| Formula | Case | Method | Remark | Result |
|---|---|---|---|---|
| substrate-free HfO2 film 8 cation layers thick, cut parallel to the (011) plane of the monoclinic P21/c crystal | 3 HCl adsorbed on each surface per 37 Å² cell | r2SCAN+rVV10 | not checked against measurements | mean cation–anion bond length in cation layer 1 (numbered from the surface, average of the two faces) 2.173 Å; mean cation–anion bond length in cation layer 2 (numbered from the surface, average of the two faces) 2.118 Å; mean cation–anion bond length in cation layer 3 (numbered from the surface, average of the two faces) 2.123 Å; mean cation–anion bond length in cation layer 4 (numbered from the surface, average of the two faces) 2.122 Å |
| amorphous In-Ga-Zn oxide (In:Ga:Zn = 3:1:2) | O atom (bonded to 2 In and 2 Zn; 3.37 Å from the defect) at interstitial H (charge -1; as a hydroxyl; nearest metals Zn at 2.4 Å, Zn at 2.4 Å, Zn at 2.6 Å, In at 2.6 Å and In at 2.7 Å) | DFT-r2SCAN | not checked against measurements; a learned potential made the glass; it may ionize in a larger cell; metals trap two of the electrons, and in HSE06 such forms are almost never as stable as charge +1; without the cell's charged background, about 0.2 eV higher per unit of positive charge; with the core hole its sign may differ | O 1s binding energy shift without final-state effects, relative to the O average in the defect-free film -0.16 eV; ΔEB(O 1s, initial state) with respect to the same site in the defect-free cell -0.01 eV |